HSE06 gives chromium on the zirconium site in 1T-ZrTe2 (P-3m1) (1 out of 9) a DOS near EF (about ±0.4 eV) of 0.164 states/eV per atom, a spin polarization near the Fermi level of 4.40 %, a total spin magnetic moment of the cell of 2.865 μB and a maximum local spin moment of 3.388 μB.

PBEsol predicts that cadmium on the magnesium site in Ca2MgCu2 (P-3m1) (1 out of 6) (remark: doubtful) has a DOS near EF (about ±0.4 eV) of 0.686 states/eV per atom.